AlN(0001), with NH2 on three in four of the top Al atoms and NH3 on the rest, reaction AcOH → C2H3O2* + H* (AcOH = acetic acid), 1.00 nm² cell; rev-vdW-DF2//r2SCAN+rVV10 (remark: r2SCAN+rVV10 missed its lab check on barriers; the polar slab has an unscreened field); E$_{TS}$ − E$_{IS}$, with the adsorbed state as initial state (IS): 0.01 eV; apparent barrier (transition state vs. separated reactants): -0.53 eV
Si-H oxidation of Si(OH)F$_2$-H by HO$_2$⁻(aq), 3 additional explicit water molecules, 1 M etchant, stepwise oxidation; r2SCAN-D4/SMD//B3LYP-D4 (remark: this method missed its lab check; the vibrations don't confirm a saddle); Gibbs free energy of the first transition state (Si-O bond formation) relative to the separated reactants at 25 °C: 16.7 kJ mol⁻¹
a rearranged form of bare monoclinic HfO2(001), after adsorbing 11.4 HBr per nm², 1.05 nm² cell; r2SCAN+rVV10 (remark: a rebuilt layer, which a real surface needn't reach); VBM of the upper half of the slab vs. vacuum: -7.27 eV; LUMO energy of the top half of the slab with respect to the vacuum level: -3.74 eV
cleavage of chlorine from surface-bound SiH$_3$Cl, with SiH$_3$ and Cl both staying adsorbed, on NbSi$_2$(10$\bar{1}$2) terminated by silicon; RPBE//rev-vdW-DF2 (remark: not checked against measurements); surface reaction energy ΔE, each adsorbate in its own cell: -0.53 eV
Ru(0001), with a quarter layer of O in hcp hollows (2×2), C atom (bonded to 2 H and 2 C; 1.9 Å above the adsorbate-free surface's top heavy atom) of intact adsorbed butanal, coverage 0.99 per nm²; PBEsol ΔSCF on r2SCAN+rVV10 geometries (remark: its lab check passed, but had no case like this); binding energy of the C 1s photoemission line (zero at the Fermi level, calibrated using one measured line): 284.31 eV
an O vacancy with added NH near the interface of amorphous SiO2 on amorphous InGaZnO4 (model 2), 1.7 Å into the amorphous SiO2 from interface 1; TASK (remark: one site in one model; shallow levels aren't counted); stable charge state across the a-InGaZnO$_4$ band gap: 0.00 e
dissociation of adsorbed CHCHCH into adsorbed C$_2$H$_2$ and CH on the Si-terminated CoSi$_2$(111) surface; RPBE//rev-vdW-DF2 (remark: not checked against measurements); surface reaction energy ΔE, each adsorbate in its own cell: 0.85 eV
gas-phase dissociation InMe(OH) → InMe + OH; B2GP-PLYP-D3(BJ)//ωB97X-D3(BJ) (remark: not checked against measurements); bond strength (BDE, 0 K): 2.41 eV
amorphous InGaZnO4, O atom (of a hydroxyl; neighbours Ga at 1.86 Å (which has 5 O), In at 2.14 Å (5 O); H at 0.982 Å; 0.98 Å from the defect) at interstitial H (charge -1; as a hydroxyl; nearest metals Ga at 2.3 Å, In at 2.8 Å, In at 2.9 Å, In at 3.2 Å and In at 3.3 Å); LAK ΔSCF on r2SCAN geometries (remark: a learned potential made the glass; it may ionize in a larger cell; metals trap two of the electrons, and in HSE06 such forms are almost never as stable as charge +1; without the cell's charged background, about 0.2 eV higher per unit of positive charge); O 1s XPS binding energy shift vs. the mean over O atoms in the defect-free film: 1.47 eV
gaseous GaCl(OiPr), name: chloro(isopropoxo)gallium; ωB97M-V//ωB97X-D3(BJ); ΔE$_{relax}$ (anion, neutral geometry → anion geometry): -0.80 eV
RuAl [Pm$\bar{3}$m], uniaxial tension along [100] superimposed on a constant hydrostatic pressure of 4 GPa, other stress components relaxed, stress and strain relative to the hydrostatic state; r2SCAN meta-GGA; deformation enthalpy at 15% elongation: 175.7 meV/atom; deformation enthalpy at 16.4% elongation: 203.8 meV/atom; deformation enthalpy at 17.5% elongation: 227.0 meV/atom; deformation enthalpy at 18.1% elongation: 239.2 meV/atom; deformation enthalpy at 18.8% elongation: 251.1 meV/atom; deformation enthalpy at 20% elongation: 273.6 meV/atom
amorphous In-Ga-Zn-O (In:Ga:Zn = 1:4:1), O atom (bonded to 2 Ga and 1 Zn; to 3 Ga without the defect; 2.55 Å from the defect) at an O vacancy (charge +2; the missing O was bonded to 1 In and 2 Ga; nearest metals Ga at 1.7 Å, Ga at 2.1 Å, In at 2.8 Å, Zn at 3.0 Å and Ga at 3.4 Å); r2SCAN meta-GGA (remark: not checked against measurements; a learned potential made the glass; without the cell's charged background, about 0.2 eV higher per unit of positive charge; with the core hole its sign may differ); initial-state O 1s core-level binding energy shift relative to the O average in the defect-free film: 0.69 eV; O 1s binding energy shift in the initial-state approximation, relative to the same atom without the defect: 0.99 eV
the reaction CH3CH2CH2* → CH3CHCH2* + H* on Ru/Si-terminated CsCl-type RuSi(110); optB88-vdW//rev-vdW-DF2 (remark: not checked against measurements); surface reaction energy ΔE, each adsorbate in its own cell: 0.00 eV
gas-phase dissociation PGMEA → CH3CHOC(O)CH3 + CH2OMe, parent molecule: 1-methoxy-2-propyl acetate; PBE0-D3(BJ)//ωB97X-D3(BJ) (remark: not checked against measurements); bond strength (BDE, 0 K): 3.38 eV
the gas-phase ion-pair formation e⁻ + CF3COMe → CF3⁻ + CH3CO⁺ + e⁻, parent molecule: 1,1,1-trifluoroacetone; B2GP-PLYP-D3(BJ)//ωB97X-D3(BJ) (remark: not checked against measurements); 0 K thermochemical limit for the reaction: 8.74 eV
ZnEt2 adsorbed on fluorinated bixbyite Y2O3(111), with 3.1 bridging F per nm², molecular adsorption, coverage 0.52 nm⁻²; r2SCAN+rVV10; sum of the net atomic Bader charges over the adsorbate: -0.09 e; ΔE$_{vac}$ on adsorption: 0.06 eV
Al/Mo(321) adlayer system with atomic Al, cell cross-section 1.11 nm^2; rev-vdW-DF2 (remark: not checked against measurements); average formation energy per adsorbate at a coverage of 0.9 nm⁻², relative to bulk Al: -1.28 eV; average formation energy per adsorbate at a coverage of 5.4 nm⁻², relative to bulk Al: -1.46 eV; average formation energy per adsorbate at a coverage of 10.8 nm⁻², relative to bulk Al: -1.16 eV; average formation energy per adsorbate at a coverage of 16.2 nm⁻², relative to bulk Al: -0.81 eV
layer of N adatoms on the Si-terminated (10$\bar{1}$2) surface of TaSi$_2$, cell cross-section 1.53 nm^2; r2SCAN+rVV10//rev-vdW-DF2 (remark: not checked against measurements; the surface itself rearranges); adsorbate formation energy averaged over the layer, 3.9 nm⁻², with the chemical potential set by N$_2$(g): -1.21 eV; adsorbate formation energy averaged over the layer, 5.9 nm⁻², with the chemical potential set by N$_2$(g): -1.08 eV; adsorbate formation energy averaged over the layer, 7.9 nm⁻², with the chemical potential set by N$_2$(g): -1.08 eV; adsorbate formation energy averaged over the layer, 9.8 nm⁻², with the chemical potential set by N$_2$(g): -1.04 eV; adsorbate formation energy averaged over the layer, 15.7 nm⁻², with the chemical potential set by N$_2$(g): -0.93 eV
alpha-Al$_2$O$_3$ [R$\bar{3}$c], F$_{O}$–F$_{O}$ complex, charge -2, atom: Al with 3 O at 1.94 to 2.15 Å, 1.2 Å from the defect; HSE06 ΔSCF on r2SCAN geometries (remark: such values missed their lab check, which had only other elements); Al 2p core-level shift relative to the perfect crystal: -2.08 eV
hexagonal GaN, Bi$_{Ga}$ defect; DD-RSH-CAM; shortest Bi–N bond length, q = +2: 2.07 angstrom; distance of the Bi atom from the lattice site, charge +2: 0.01 angstrom; shortest Bi–N bond length, q = +1: 2.15 angstrom; distance of the Bi atom from the lattice site, charge +1: 0.02 angstrom; shortest Bi–N bond length, q = 0: 2.22 angstrom; distance of the Bi atom from the lattice site, charge 0: 0.06 angstrom
C [Fd$\bar{3}$m], Al$_{C}$–v$_{C}$ complex, lowest-energy configuration for each charge state; DD-r2SCAN; (−/0) CTL above the VBM: 1.48 eV; dε(0/-1)/dP, referenced to the VBM: 0 meV/GPa; linear pressure coefficient of E$_{CBM}$ − ε(0/-1): 6 meV/GPa
MnP-type NiSi [Pnma], N migration by the interstitial mechanism, path: the lowest for long-range travel along one line; DFT (PBEsol) (remark: a rival form or path lies close; not checked against measurements); migration barrier at a hydrostatic volumetric strain of -1.5%: 0.850 eV; migration barrier at a hydrostatic volumetric strain of +1.5%: 0.757 eV; diffusion barrier at +2% equibiaxial strain in the (001) plane: 0.854 eV; migration energy at -1% strain under uniaxial stress along [100]: 0.922 eV; migration energy at +1% strain under uniaxial stress along [100]: 0.704 eV
gas-phase reaction TeBr2 + H2O → TeBr(OH) + HBr; transition-state theory on ωB97M(2)//PBE0-D3(BJ) (remark: not checked against measurements; the barrier from the reactants' complex may be much higher); log10 of the reaction frequency per molecule (s⁻¹) in 100 Pa of co-reactant at 200 °C: -5.5; log10 of the reaction frequency per molecule (s⁻¹) in 100 Pa of co-reactant at 300 °C: -4.1; log10 of the reaction frequency per molecule (s⁻¹) in 100 Pa of co-reactant at 400 °C: -3.1
lanthanum- and aluminum-doped Pca2_1 HfO$_2$ with the two dopants on 6.25% and 6.25% of the cation sites respectively and 3.12% of the O sites vacant for charge compensation, σ = 0, Hf$_{28}$La$_2$Al$_2$O$_{62}$ SQS (one configuration), lowest path found for P reversal of 32 f.u., no constraint on the path; HSE06 on r2SCAN+rVV10 geometries (remark: the polar phase is strongly distorted); calculated energy band gap (at the transition state): 5.12 eV
trigonal YOF, Zr$_{Y}$ defect; HSE06 hybrid DFT (remark: this method missed its lab check on levels); zero-phonon line (ZPL) for hole capture at q = 0: 5.57 eV; lattice relaxation energy for hole capture by the 0 charge state: 1.28 eV; avg. phonon energy (h⁺ capture at q = 0): 65 meV; lower-bound estimate of the Huang–Rhys parameter S for hole trapping in charge state 0: 19.5; ΔE$_b$ (classical, nonradiative hole capture, q = 0): 3.61 eV; E$_{em}$ (radiative h⁺ capture, initial charge 0): 4.30 eV
HfO$_2$:(Gd,Ta) in the polar Pca2₁ phase, on 3.12% and 3.12% of cation sites respectively, fully relaxed Hf$_{30}$GdTaO$_{64}$ supercell, one special quasi-random structure; DFT (PBEsol) (remark: not checked against measurements); Hill bulk modulus, B$_H$: 217 GPa; shear modulus (Voigt–Reuss–Hill average): 111 GPa
amorphous In2O3, O atom (bonded to 3 In; 3.67 Å from the defect) at interstitial H (charge +1; as a hydroxyl; nearest metals In at 2.7 Å, In at 2.7 Å, In at 2.8 Å, In at 3.1 Å and In at 3.3 Å); r2SCAN meta-GGA (remark: such values missed their lab check; a learned potential made the glass; includes a lasting rearrangement of the glass); ¹⁷O C_Q: 4.68 MHz; η$_Q$: 0.40
amorphous In-Ga-Zn-O (In:Ga:Zn = 4:1:1), O atom (bonded to 4 In; 3.25 Å from the defect) at an O vacancy holding one H (charge +1; as H on metal; the missing O was bonded to 3 In and 1 Zn; nearest metals Zn at 1.9 Å, In at 2.1 Å, In at 2.2 Å, In at 2.4 Å and In at 3.6 Å); LAK on r2SCAN geometries (remark: such values missed their lab check; a learned potential made the glass); ¹⁷O C_Q: -2.82 MHz
Si$_4$O$_5$N$_2$/Si(001) interface, Si atom (bonded to 1 O at 1.64 Å, 1 N at 1.74 Å and 2 Si at 2.37 to 2.38 Å; 1.4 Å from the defect's centre; 1.1 Å into the amorphous Si4O5N2 from the interface) at an O vacancy (charge 0; 1.3 Å into the amorphous Si4O5N2 from the interface) in a stack; PBEsol ΔSCF on HSE06 geometries (remark: atoms' shifts narrowly missed their lab check; one small model of the interface; the frozen core made Si's shifts 12% too large in test molecules); Si 2p chemical shift relative to the same atom in the absence of the defect: -0.54 eV; initial-state Si 2p binding energy shift relative to the same atom in the defect-free structure: -0.21 eV; final-state (screening) contribution to the Si 2p binding energy shift relative to the same atom in the defect-free structure: -0.33 eV
trimethyl(pyrrolidino)silane adsorbed on bare TiN(100), molecular adsorption, coverage 0.86 nm⁻²; vdW-DF2 (remark: the same calculation in r2SCAN+rVV10 missed its lab check); electronic adsorption energy ΔE$_{ads}$, exothermic negative: -0.76 eV
Si–N bond-breaking reaction between OH⁻ and a cluster mimicking silicon nitride (Si(NH2)3-NHSi(OH)3) under aqueous conditions, 3 further explicit waters, etchant at 1 mol/L, associative path; ωB97M-V/C-PCM//B3LYP-D4 (remark: this method missed its lab check; ωB97M-V's Si-N barriers are far below those from measured etch rates); Gibbs energy of activation at 25 °C taken as the largest increase from the reactants or any preceding minimum: 57.6 kJ mol⁻¹; log10(k$_{Eyring}$/s⁻¹) per bond at 25 °C with 1 mol/L etchant: 2.7
reaction of Sn(OH)$_3$(OIn(OH)$_2$(H$_2$O)) with HCl in water to yield InCl(OH)$_2$(H$_2$O) and Sn(OH)$_4$, undissociated species, c = 1 mol/L, pure H2O as implicit solvent only; r2SCAN-D4/SMD//B3LYP-D4 (remark: checked against only a few measurements); ΔG$_{rxn}$ at 25 °C: -87.5 kJ mol⁻¹